Formula & Space group & System & Functional & Remark & Defect formation enthalpy ΔH$_f$ [eV] \\
\hline
Fe & I4/mmm & neutral O interstitial, 32-atom cell, from the pure elements & GGA-PBE & - & -0.09 \\
alpha-LiFeO2-type lithium indate & - & neutral lithium vacancy, +1.2% biaxial (001) strain, 32-atom supercell, elemental reference states & GGA-PBE & doubtful: it includes the strain energy of another functional's geometry & 4.60 \\
Ga$_4$CaO$_7$ & C2/c & neutral oxygen vacancy (site 1 of 4), 24-atom supercell, elemental reference states & DFT-LDA & doubtful: it includes the strain energy of another functional's geometry & 4.32 \\
AlB2-type niobium diboride & - & neutral native boron interstitial, 24-site supercell, μ_Nb at the Nb-rich limit & MACE-MPA-0 (machine-learned potential) & - & 6.38 \\
WMoSe3Te & P3m1 & neutral Se vacancy (site 1 of 3), 24-atom cell, from the pure elements & r²SCAN+D3(BJ) & - & 3.61 \\
ZrHfCN & R3m & neutral nitrogen vacancy, 28-atom supercell, elemental reference states & PET-OMAD-S (machine-learned potential) & - & 3.67 \\
TaWN2 & P3m1 & neutral W-on-Ta antisite, under -1.2% of biaxial strain in the (0001) plane, 36-atom cell, from the pure elements & GGA-PBEsol & - & 1.91 \\
NiSi3P4 & I-42m & neutral P interstitial, 32-atom cell, from the pure elements & PW91 & doubtful: it includes the strain energy of another functional's geometry & 3.11 \\